Simulation summary

compound & symmetry & case & theory & remark & result \\
\hline
BaCuGa3 & I4mm & +2.4% biaxial strain in the (001) plane & r2SCAN+rVV10 & - & density of states within about 0.2 eV of the Fermi energy 0.416 states/eV per atom \\
Nb-Cu compound NbCu2 & Immm & - & HSE06 & doubtful & density of states within about 0.2 eV of the Fermi energy 0.261 states/eV per atom; average Fermi velocity 6.018 10⁵ m/s \\
strontium gold germanide (SrAuGe2) & Cmcm & under biaxial strain of +2% in the (001) plane & BEEF-vdW & - & density of states within about 0.2 eV of the Fermi energy 0.353 states/eV per atom \\
Ag-In-Ga-Sn compound Ag2In2GaSn3 & C222 & - & LDA & doubtful & density of states within about 0.2 eV of the Fermi energy 0.344 states/eV per atom \\
Sn-Ga compound Sn3Ga & Pm-3m & - & vdW-DF3-opt1 & - & density of states within about 0.2 eV of the Fermi energy 0.551 states/eV per atom \\
La-Cd-Ga-Al compound LaCdGa2Al4 & P4/mmm & - & vdW-DF-C09 & - & density of states within about 0.2 eV of the Fermi energy 0.368 states/eV per atom \\
LiMoOP & Pmma & +2.4% (100) biaxial strain, out-of-plane dimension fixed & HSE06 & - & density of states within about 0.2 eV of the Fermi energy 0.286 states/eV per atom \\
Ni-Au-Sn compound Ni2AuSn2 & P3m1 & - & LDA & - & density of states within about 0.2 eV of the Fermi energy 0.416 states/eV per atom \\
magnesium iridium zinc oxide (MgIrZn2O6) & R3 & under 10 GPa pressure & MS1 & - & density of states within about 0.2 eV of the Fermi energy 0.599 states/eV per atom \\
iron platinum fluoride (FePtF6) & R-3 & - & r2SCAN & - & density of states within about 0.2 eV of the Fermi energy 0.289 states/eV per atom; spin polarization P close to the Fermi level -100 %; maximum site-projected spin moment 4.033 μB \\
uranium silver germanide (UAg2Ge2) & I4/mmm & - & r2SCAN-L & - & density of states within about 0.2 eV of the Fermi energy 0.535 states/eV per atom; spin polarization P close to the Fermi level 49.80 %; maximum site-projected spin moment 2.624 μB \\
lanthanum hafnium rhodium germanide (La2HfRh4Ge3) & P-4m2 & under biaxial strain of +2% in the (100) plane & r2SCAN-L & - & density of states within about 0.2 eV of the Fermi energy 0.544 states/eV per atom \\
MoReTe4 & P-6m2 & at 4 GPa & LDA & - & density of states within about 0.2 eV of the Fermi energy 0.578 states/eV per atom \\
V-Sn compound V2Sn & I4/mmm & under biaxial strain of +3% in the (001) plane & r2SCAN & - & density of states within about 0.2 eV of the Fermi energy 0.565 states/eV per atom; average Fermi velocity 3.336 10⁵ m/s; E_strained − E_unstrained 20.01 meV/atom; average in-plane stress (tensile positive) 6.598 GPa \\
magnesium indium tin antimonide (MgInSnSb) & P4mm & +0.75% axial strain in the [001] direction & r2SCAN-L & doubtful & density of states within about 0.2 eV of the Fermi energy 0.386 states/eV per atom; average Fermi velocity 8.946 10⁵ m/s \\
Cu2MgSiTe4 & Amm2 & - & optB88-vdW & - & density of states within about 0.2 eV of the Fermi energy 0.295 states/eV per atom \\
zirconium silver germanide (ZrAgGe) & I4/mmm & in the unit cell of ZrCuGe & OFR2 & - & density of states within about 0.2 eV of the Fermi energy 0.252 states/eV per atom \\
yttrium oxide (YO2) & P42/mnm & - & LDA & - & density of states within about 0.2 eV of the Fermi energy 1.769 states/eV per atom \\
6R-Se2Ta & - & +0.5% axial strain in the [11-20] direction & r2SCAN+D3(BJ) & - & density of states within about 0.2 eV of the Fermi energy 0.601 states/eV per atom; E_strained − E_unstrained 0.258 meV/atom; uniaxial normal stress (compression negative) 0.731 GPa \\
V-Pd compound V5Pd & P4/mmm & under biaxial strain of +0.8% in the (001) plane & r2SCAN & - & density of states within about 0.2 eV of the Fermi energy 1.023 states/eV per atom; E_strained − E_unstrained 1.447 meV/atom; average in-plane stress (tensile positive) 2.356 GPa \\
RhIn3 & Cmcm & - & r2SCAN & - & density of states within about 0.2 eV of the Fermi energy 0.327 states/eV per atom; energy per atom referenced to the P42/mnm structure 39.21 meV/atom \\
yttrium arsenide (YAs) & Pm-3m & in the unit cell of YSb & HSE06 & - & density of states within about 0.2 eV of the Fermi energy 0.247 states/eV per atom \\
titanium tantalum oxide (TiTaO4) & I-4m2 & - & PBEsol & - & density of states within about 0.2 eV of the Fermi energy 0.659 states/eV per atom; spin polarization P close to the Fermi level 79.03 %; maximum site-projected spin moment 0.572 μB \\
Ta-Ni-Al compound TaNi4Al3 & P4/mmm & - & r2SCAN & - & density of states within about 0.2 eV of the Fermi energy 0.632 states/eV per atom \\